Computed values

| Formula | Case | Theory | Remark | Result |
|---|---|---|---|---|
| product complex of the gas-phase abstraction Sc(acac)3 + OH → Sc(CH3C(O)CHC(CH2)O)(acac)2 + H2O | doublet; acac: acetylacetonate | ωB97M-V//ωB97X-D3(BJ) | not checked against measurements | H(298 K) − ΣH(free reactants, 298 K) -125.6 kJ/mol |
| clean (100)-oriented TiN surface | surface Ti atom (bonded to 5 N, and to N of the adsorbate; 0.1 Å above the adsorbate-free surface's top heavy atom; one of 4 alike) beside the adsorbed product of the step Hf(NMe2)3* → Hf(NMe2)2* + NMe2* (earlier: Hf(NMe2)4 dissociates at its bond to NMe2), adsorbate coverage of 0.86 per nm² | r²SCAN+rVV10 | the program warned about the relaxation's electronic state; the product may have lower forms | smallest bonded Ti–N distance 2.05 Å; Ti-N bond length (max) 2.25 Å; surface–adsorbate Ti–N bond length 2.49 Å |